rev-vdW-DF2 on r²SCAN+rVV10 geometries predicts that one He atom in a-La2O3 (energetically preferred site in one glass model, centered 2.8 Å from the nearest atom of the unperturbed network, closest approach He–La at 2.82 Å) (remark: not checked against measurements; a learned potential made the glass) has a solution energy (relative to the free gas, negative if bound) of 0.06 eV.

r²SCAN on HSE06 geometries gives a Mo interstitial defect in 4H-CSi (4H polytype, charge +3, spin 3/2, about C3v symmetry, nucleus: C with 4 Si at 1.76 to 1.89 Å, 4.02 Å from the atom with the most spin, mean of 3 alike) (remark: the ground state is unsure; in a test radical the isotropic part was over 25% off the all-electron value) an isotropic HFCC for ¹³C of 4.09 MHz and a dipolar ¹³C hyperfine coupling constant T (A∥ = a_iso + 2T) of 1.05 MHz.

HSE06-D3(BJ)//r²SCAN+rVV10 gives the etch step (*Ge)(*GeH)2Ge(OCH3) + H2O(g) → (*Ge)(*GeH)Ge(OCH3)(OH) + *GeH2 (H2O breaking the Ge-Ge chain bond) on Ge(110):H (1 H per top Ge) (1.36 nm² slab model) (remark: its k-points omit Γ, so the gap may be too wide) a calculated gap between the highest occupied and lowest unoccupied levels of the thin slab before reaction, including surface states of 2.48 eV, a HOMO level of the slab before the etch step (E_vac = 0) of -5.02 eV, a slab LUMO energy vs. vacuum before the reaction step of -2.53 eV, a calculated E_gap (thin slab, incl. surface states, TS) of 2.34 eV and a calculated E_gap (thin slab, incl. surface states, products adsorbed) of 2.42 eV.

DLPNO-CCSD(T)/CBS//B3LYP-D4 plus ωB97M-V/SMD solvation predicts that aqueous hydrolysis of GeH3-OH at the Ge–O linkage (neat H₂O, associative path, 3 added explicit H₂O) (remark: this method missed its lab check; in ωB97M-V/SMD it lies below a neighboring minimum, so is no barrier from that side) has a Gibbs activation energy ΔG‡ of TS1 measured from the separate reactants (2 H transfers with formation of the Ge-O bond, 25 °C) of 107.4 kJ/mol.

optB88-vdW//rev-vdW-DF2 gives SiH2I2 adsorbed on the PF3-precovered Si-terminated CoSi2(111) surface (1.8 PF3/nm²) (lateral cell area: 1.12 nm²) (remark: the same calculation in rev-vdW-DF2 missed its lab check on clean surfaces) an E_ad (negative = bound) of -0.80 eV and a ΔΔE_ads vs. clean surface (positive = weaker binding) of -0.17 eV.

r2SCAN meta-GGA gives a Ga atom (bonded to 4 O; 3.75 Å from the defect) at an O vacancy (charge +2; the missing O was bonded to 3 In; nearest metals In at 2.2 Å, In at 2.5 Å, In at 3.1 Å, Ga at 3.5 Å and In at 3.5 Å) in amorphous indium gallium zinc oxide with an atomic ratio of In:Ga:Zn = 3:1:1 (remark: such values missed their lab check; a learned potential made the glass) a ⁷¹Ga C_Q of 27.7 MHz and an asymmetry η_Q of the quadrupole coupling tensor of 0.27.

HSE06 hybrid DFT gives a S atom occupying a N lattice site paired with a B-site vacancy in BN (F-43m) (charge +1, spin 1/2, about Cs symmetry, nucleus: B with 4 N at 1.54 to 1.56 Å, 1.54 Å from the atom with the most spin, mean of 2 alike) (remark: may be spin-contaminated; in a test radical the isotropic part was over 25% off the all-electron value) a ¹¹B Fermi contact term A_iso of -18.3 MHz and an axial part b of the boron-11 hyperfine tensor (where A∥ = a + 2b) of 2.89 MHz.

PBEsol on r²SCAN geometries gives a Pd interstitial defect in CTa2 (P-3m1) (remark: not checked against measurements) a solution energy of Pd relative to bulk Pd of 5.39 eV.